First-principles data

rock-salt GaTe (1 1 0), 6.1 Å slab by LDA -> DOS within ~0.2 eV of EF 0.516 states/eV per atom
tetragonal VCr8 [I4/mmm] by optB86b-vdW -> DOS within ~0.4 eV of EF 0.687 states/eV per atom
Gd2Pd6In [P-3m1] by PBEsol -> DOS within ~0.4 eV of EF 0.452 states/eV per atom, spin polarisation near the Fermi level -16.76 %, Hill-averaged shear modulus GH 24.57 GPa, Young's modulus (Voigt–Reuss–Hill average) 69.00 GPa, elastic tensor component C11 193.1 GPa, elastic tensor component C12 87.72 GPa
tetragonal Sr2Au4Ga3Al [P-4m2], neutral Ga-on-Au antisite (site 1 of 3), relative to the pure elements, supercell of 30 atoms by PBEsol -> defect formation enthalpy ΔHf 0.21 eV
In2Ga2S3Se [R3m], neutral In vacancy (site 2 of 2), 32-atom cell by r2SCAN+D3(BJ) -> mean radial displacement of the defect's first coordination shell (positive outward) -0.299 Å, maximum change in position of a host atom 1.664 Å
rutile VO2 [P42/mnm], (101) surface, 7.2 Å film by PBEsol -> work function Φ 4.83 eV [measured: VO2 (P21/c): work function = 4.81 eV]
monoclinic Mg2GaAl2InO8 [Cm] by r²SCAN -> electron band mass 0.32 m0
tetragonal IrPt2Al3 [I4/mmm], neutral Al vacancy (next to 4 Al, 2 Ir and 6 Pt), 24 atoms/cell by OFR2 -> DOS within ~0.4 eV of EF 0.226 states/eV per atom
monoclinic CaTi2WO8 (1 0 0) [C2/m], 10.5 Å slab by HSE06 -> specific surface energy 0.60 J/m2
RhNi3 [Pm-3m] by HSEsol -> total magnetic moment per atom 1.03 μ_B/atom
rhombohedral Cd25Fe2S27 [R3m], distant pair by r2SCAN+rVV10 (remark: doubtful: the moment doesn't fit the electron count, so bands are partly filled on this k-mesh) -> cell spin magnetic moment 8.625 Bohr magnetons, max. atomic spin moment ms 3.661 Bohr magnetons
chalcopyrite AgAlS2 [I-42d], Sc on the Ag site, substituted fraction x = 1/8 by PBEsol (remark: doubtful: the moment doesn't fit the electron count, so bands are partly filled on this k-mesh) -> cell spin magnetic moment 1.704 Bohr magnetons, max. atomic spin moment ms 0.651 Bohr magnetons
rhombohedral RbWCl6 (11-20) [R-3m], 14.2 Å slab by MS-PBEl -> DOS within ~0.2 eV of EF 1.484 states/eV per atom
triclinic LaCu2Zn10 [P-1] by r²SCAN -> unit-cell parameter a 5.010 Å, b 6.774 Å, length of lattice vector c 6.781 Å
GaAl4P4As [Cm], neutral Ga interstitial, 30-atom cell by r2SCAN+D3(BJ) -> calculated widest band gap in the vicinity of the Fermi level 1.246 eV, calculated energy of the lowest unoccupied state relative to the highest occupied state 0.000 eV
tetragonal RhCo2 (1 0 0) [P4/nmm], 5.2 Å slab by AM05 -> work function Φ 4.26 eV
Ca2RuH6 [Fm-3m], (111) surface, 16.4 Å film by LDA -> electron affinity 1.95 eV
orthorhombic Sc2In2GaN5 [Immm] by HSE06 -> ΔHf -0.68 eV per atom
cubic Sr2Rh (3 1 1) [Fm-3m], 10.9 Å slab by SCAN+rVV10 (remark: doubtful: it includes the strain energy of another functional's geometry) -> specific surface energy 0.72 J/m2
monoclinic Sn2PtS6 [C2/m], 2D sheet, thickness of 2 layers by rev-vdW-DF2 -> cleaving energy 0.32 J/m2
V4Cr3Ir [P4/mmm], Hf substituting for V, 1 in 16 by r2SCAN+SOC -> DOS within ~0.4 eV of EF 0.593 states/eV per atom
rhombohedral Ru2IrCo2 [R3m] by PET-OMat-S (machine-learned potential) -> ΔHf 0.14 eV per atom
monoclinic Sr2CoReO6 [P21/c] by WC (remark: not the ground state) -> calculated energy of the lowest unoccupied state relative to the highest occupied state 0.000 eV
monoclinic Zn2Si2PAs3 [C2], Te on the P site, substituted fraction x = 1/4 by vdW-DF3-opt2 -> calculated widest band gap in the vicinity of the Fermi level 1.090 eV, calculated energy of the lowest unoccupied state relative to the highest occupied state 0.000 eV